Computed values

Within r2SCAN molecular dynamics, a recoil event initiated on the arsenic sublattice of InGaAs2 (CuAu-ordered zinc blende structure, bonded to 2 Ga and 2 In, 144-atom cell at 0 K, kicked along [1 -0.15 -0.7], 42° from pointing at a bonded neighbour, on a line that passes 1.1 Å from the As atom 4.2 Å ahead) (remark: not checked against measurements; from the kinematics of one head-on collision with a free atom) is found to have a threshold H ion energy for any lasting displacement damage of 286 eV, a threshold He ion energy for any lasting displacement damage of 77.9 eV, a threshold B ion energy for any lasting displacement damage of 34.0 eV, a threshold F ion energy for any lasting displacement damage of 23.2 eV, a threshold Ar ion energy for any lasting displacement damage of 16.5 eV and a threshold As ion energy for any lasting displacement damage of 15.0 eV.
Within DFT-r2SCAN, an O atom (bonded to 3 In and 2 Zn; to 3 In and 1 Zn without the defect; 3.14 Å from the defect) at an O vacancy holding one H (charge +1; as H on metal; the missing O was bonded to 1 In and 3 Zn; nearest metals In at 2.0 Å, Zn at 2.1 Å, Zn at 2.3 Å, Zn at 3.1 Å and Zn at 3.2 Å) in In-Zn-O in the amorphous phase (In:Zn at. ratio 1:5) (remark: such values missed their lab check; a learned potential made the glass) is found to have a NQCC C_Q for ¹⁷O of -1.73 MHz and a quadrupole asymmetry parameter η of 0.49.
An O atom (bonded to C, and to Si of the surface) of intact adsorbed acetic acid on Si(111)-2×2 with adatoms plus rest atoms, clean (coverage 0.65 per nm²) was studied in r2SCAN ΔSCF on r2SCAN+rVV10 geometries (remark: the real surface's full reconstruction is left out; at best metastable, as a reacted form is lower; a bond of the surface opens), where its O 1s core-level binding energy (CLBE, from the surface's pre-adsorption vacuum level, aligned to one measured peak) equals 536.16 eV.
A substitutional beryllium impurity next to a substitutional boron impurity (Be_C–B_C) in cubic carbon (C) in #227 (in its lowest form at each charge) was studied in DFT-HSE06, where its (0/-1) charge transition level above the VBM at -1.5% hydrostatic volume change equals 0.679 eV, its (0/-1) charge transition level above the VBM at +1.5% hydrostatic volume change equals 0.700 eV, its Ev-referenced 0/-1 charge-state transition energy at -2% biaxial strain in the (001) plane, most favourable orientation equals 0.625 eV, its Ev-referenced 0/-1 charge-state transition energy at +2% biaxial strain in the (001) plane, most favourable orientation equals 0.533 eV, its thermodynamic transition level (0/-1) relative to the valence band maximum, uniaxial stress along [110] giving -1% strain, energetically preferred orientation equals 0.621 eV and its thermodynamic transition level (0/-1) relative to the valence band maximum, uniaxial stress along [110] giving +1% strain, energetically preferred orientation equals 0.666 eV.
oxygen interstitial near the heterointerface of an amorphous HfO2 film on amorphous InGa3Zn2O8 (0.3 Å into the amorphous InGa3Zn2O8 from interface 1, bonded to 1 O + 2 Zn at charge +1, bonded to 2 Hf + 2 Zn at charge -2) was studied in HISS (remark: one site in one model; includes a wider rearrangement of the stack; the same calculation in HSE06 missed its lab check), where its (0/-2) charge transition level above the VBM of amorphous InGa3Zn2O8 equals 2.33 eV.
An O atom (of a hydroxyl; neighbours Zn at 2.03 Å (which has 4 O), In at 2.15 Å (6 O), In at 2.29 Å (6 O); H at 1.011 Å; 1.01 Å from the defect) at interstitial H (charge +1; as a hydroxyl; nearest metals In at 2.6 Å, Zn at 2.7 Å, In at 2.7 Å, Ga at 2.7 Å and In at 3.0 Å) in a-InGaZnO (In:Ga:Zn = 2:1:2) (1 eV broadening, energy scale calibrated to ZnO's measured peak) was studied in r2SCAN with half a core hole (remark: such values missed their lab check; a learned potential made the glass), where its photon energy at which the O K-edge absorption cross section first reaches 0.25 Mb equals 533.70 eV, its absorption-weighted mean photon energy ⟨E⟩ at the O K edge from 528 to 548 eV equals 540.03 eV, its energy of the 1st of 2 peaks in the oxygen K-edge X-ray absorption spectrum equals 535.6 eV and its O K-edge NEXAFS peak energy (2nd peak out of 2) equals 541.1 eV.
Within r2SCAN+rVV10, a Pca2_1 Hf0.5Zr0.5O2(111) ferroelectric capacitor with Pt(111) electrodes under short-circuit boundary conditions (6 cation planes thick, ordered alloy, fcc Pt strained to fit the film, abrupt single-domain model, polarization counted from cubic fluorite, with Al in place of all the outermost cations and 1/2 O removed for each outermost cation at its top interface, polarized toward the top interface) (remark: not checked against measurements; an electrode reconstructed; an electrode reconstructed in the reference capacitor) is found to have a change in electron barrier height at the top interface relative to the stoichiometric interface of 0.49 eV.
the reaction Rh(C2H4)2(acac)* → Rh(CH3C(O)CHC(CH2)O)(C2H4)2* + H* on Rh(211) precovered with 7.3 CO per nm² (1.78 nm² cell, acac: acetylacetonate) was studied in harmonic transition-state theory on r2SCAN+rVV10//rev-vdW-DF2 (remark: the same calculation in rev-vdW-DF2 missed its lab check on clean surfaces' barriers; the slab's lower magnetic state isn't used; may be too fast, as any rise to the separated fragments isn't counted), where its log10 of the forward rate constant in s⁻¹ at 200 °C equals 9.7, its log10 of the forward rate constant in s⁻¹ at 300 °C equals 10.1, its log10 of the forward rate constant in s⁻¹ at 400 °C equals 10.4 and its log10 γ (reaction probability per gas-phase collision with the surface, no blocking by the layer, 300 °C) equals 0.0.
Within r2SCAN-D4//rev-vdW-DF2, the sublimation 1/2 Ti2(C8H13O3)2(OiPr)6(s) → TiC17H34O6(g) (C8H13O3 has SMILES CC([O-])=CC(=O)OC(C)(C)C) (molecular crystal, space group P-1, 2 formula units per primitive cell, hypothetical packing copied from the Zr analogue) (remark: the same calculation in rev-vdW-DF2 missed its lab check on differences between like compounds) is found to have a static sublimation energy without vibrational contributions of 122.9 kJ/mol and a heat of sublimation at 298 K (approximated as static energy − 2RT) of 118.0 kJ/mol.
Within PBEsol on HSE06 geometries, hydrogen in an interstitial position next to yttrium on the zirconium site (H_i–Y_Zr) in hafnium zirconate (HfZrO4) in #7 (polar orthorhombic phase, Hf and Zr in alternate (001) planes, charge -1, spin 1/2, about C1 symmetry, nucleus: Zr with 7 O at 2.05 to 2.25 Å, 3.53 Å from the atom with the most spin) (remark: not checked against measurements; this charge is never the stable one) is found to have a ⁹¹Zr nuclear quadrupole coupling constant (NQCC) of -22.8 MHz.
Within DFT-HSE06, antimony on the indium site (Sb_In) in zinc-blende indium monophosphide (net spin 0 μB at charge +2 and 1 μB at charge +1) is found to have a (+/2+) double donor level above the valence band of 0.86 eV and a (+/2+) double donor level below the conduction band of 0.49 eV.
Within r2SCAN on HSE06 geometries, calcium on the gallium site next to carbon on the oxygen site (Ca_Ga–C_O) in monoclinic gallium sesquioxide (charge 0, spin 1/2, on the O site with 3 Ga at a mean 1.91 Å and the Ga site with 6 O at a mean 2.00 Å, about C1 symmetry, nucleus: Ga with 3 O at 1.84 to 1.87 Å and 1 C at 1.95 Å, 1.95 Å from the atom with the most spin) is found to have an e²qQ/h for ⁶⁹Ga of -34.3 MHz and a ∫(ρ↑ − ρ↓) dV over the atom's Voronoi cell of 0.010 electrons.
Si2Cl6 adsorbed on Si-terminated tetragonal MoSi2(112) precovered with 6.5 Cl per nm² (1.24 nm² cell) was studied in rev-vdW-DF2 (remark: this method missed its lab check on clean surfaces; the surface itself rearranges; may include a further rebuilding of the surface), where its adsorption energy (negative values indicate binding) equals -0.51 eV and its change in adsorption energy relative to the clean surface (positive = weaker binding) equals 0.07 eV.
Within PBEsol on r2SCAN+rVV10 geometries, anatase TiO2 with 4 Sb for Ti and 1 Ti vacancy in 16 formula units (lowest arrangement found, stress-free, space group P1, the ideal anatase cell's axes a ≤ b) (remark: not checked against measurements) is found to have a mean Born dynamical charge of oxygen in the a direction of -2.67 e, a mean oxygen dynamical effective charge along the b axis of -2.66 e and an average Born effective charge of O along the c axis of -2.44 e.
Within rev-vdW-DF2, Ru(PhEt)(chd) adsorbed on Ru(10-15) precovered with 5.9 CO per nm² (1.69 nm² cell, PhEt: ethylbenzene, chd: 1,3-cyclohexadiene) (remark: this method missed its lab check on clean surfaces; a bond is so stretched that an adsorbate may be little more than its pieces; an adsorbate's ring lies on the surface, and has nearly left its metal) is found to have an adsorption energy (negative values indicate binding) of -4.54 eV.
Fluorine on the oxygen site next to chlorine on the oxygen site (F_O–Cl_O) in m-zirconium(IV) oxide (charge -1, spin 1/2, on the O site with 3 Zr at a mean 2.09 Å and the O site with 3 Zr at a mean 2.09 Å, about C1 symmetry, nucleus: Zr with 7 O at 2.06 to 2.26 Å, 3.19 Å from the atom with the most spin) was studied in DFT-HSE06 (remark: not checked against measurements; this charge is never the stable one), where its ⁹¹Zr nuclear quadrupole coupling constant (NQCC) equals -11.6 MHz and its η equals 0.61.
Within RPBE at r2SCAN's lattice, phosphorus on the sulfur site (P_S) in sphalerite (zinc monosulfide) (charge -1, Td symmetry, local vibrational mode: the 2nd highest of 2, mostly of atoms other than the defect's P, in a phonon gap) (remark: its lab check passed, but had no case like this) is found to have a vibrational wavenumber in the harmonic approximation using a cell with 64 sites and a single k point of 224 cm^-1.
Within TASK on r2SCAN geometries, β-Ga2O3:Mn (C2/m) with [Mn] = 3.2×10²¹ cm⁻³ (8.33% of the Ga sites) (periodic array of neutral dopants, site beside 6 O, at the undoped r2SCAN lattice, site symmetry m, no spin-orbit coupling) (remark: not checked against measurements; another form is close in energy, and other methods may prefer it) is found to have a computed mean E − E_VBM of the lowest majority-spin Mn d level in the gap of 1.68 eV, a computed bottom of the lowest majority-spin Mn d level in the gap (above the valence band edge) of 1.50 eV, a computed upper edge of the lowest majority-spin Mn d gap state, relative to the VBM of 1.86 eV, a fractional occupation of the lowest majority-channel Mn d level in the gap of 100 % and a share on Mn of the lowest majority-spin Mn d level in the gap of 56 %.
SiH3Cl* → SiH3* + Cl* on CoSi2(111), Si-terminated, 6.3 CH2CHCH2 nm⁻² precoverage (1.12 nm² cell) was studied in rev-vdW-DF2 (remark: not checked against measurements; the surface itself rearranges; the layer rearranges into a higher form than its reference, and a lower one may exist; the search may have missed a lower arrangement of the layer), where its reaction energy with each species adsorbed separately equals 0.51 eV.
Within LAK on r2SCAN geometries, an In atom (bonded to 5 O; 3.30 Å from the defect) at interstitial H (charge -1; as H on metal; nearest metals Zn at 1.7 Å, In at 1.8 Å, Ga at 2.8 Å, In at 3.3 Å and In at 3.4 Å) in amorphous In-Ga-Zn oxide (In:Ga:Zn = 4:1:1) (remark: such values missed their lab check, which had only other elements; a learned potential made the glass; usually not the lowest form at this charge; the sign means little, as η is near 1) is found to have a C_Q(¹¹⁵In) of 116 MHz.
Within LAK on r2SCAN geometries, a Ga atom (bonded to 4 O; 2.44 Å from the defect) at interstitial H (charge +1; as a hydroxyl; nearest metals Ga at 2.4 Å, Ga at 2.5 Å, Ga at 2.6 Å, In at 2.8 Å and Zn at 2.8 Å) in a-InGaZnO (In:Ga:Zn = 2:3:1) (remark: such values missed their lab check; a learned potential made the glass) is found to have a ⁷¹Ga quadrupolar coupling constant C_Q of 22.0 MHz.
Within r2SCAN+rVV10//rev-vdW-DF2, the reaction 7 AlH3(N(CH3)3)(g) + 4 Ti(CH3)Cl3(g) → Al3Ti(s) + 3 TiCl4(g) + 4 AlH2(CH3)(g) + 7 N(CH3)3(g) + 13/2 H2(g) (remark: this method missed its lab check, putting depositions too far uphill) is found to have an electronic reaction energy ΔEr of 2.94 eV, a ΔG at 200 °C with each gas at 1 bar of -3.41 eV, a ΔG at 300 °C with each gas at 1 bar of -4.62 eV and a ΔG at 400 °C with each gas at 1 bar of -5.83 eV.
Within B3LYP-D4/C-PCM, the second transition state in the aqueous cleavage of the Si-O bond of Si(OH)3-OSi(OH)3 (a cluster model of SiO2) by HF (2 further explicit waters, etchant at 1 mol/L, associative path; at this point: H transfer) is found to have a Si–O(leaving group) distance of 1.840 angstrom and an imaginary frequency magnitude of 521 cm^-1.
Within DFT-r2SCAN, an O atom (bonded to 1 Ga and 3 Zn; 3.95 Å from the defect) at interstitial H (charge -1; as a hydroxyl; nearest metals Ga at 2.4 Å, Zn at 2.4 Å, Zn at 2.5 Å, Zn at 2.6 Å and Zn at 2.7 Å) in Ga-Zn-O in the amorphous phase (Ga:Zn at. ratio 1:2) (remark: such values missed their lab check; a learned potential made the glass; metals trap two of the electrons, and in HSE06 such forms are almost never as stable as charge +1) is found to have a NQCC C_Q for ¹⁷O of 2.15 MHz and a quadrupole asymmetry parameter η of 0.12.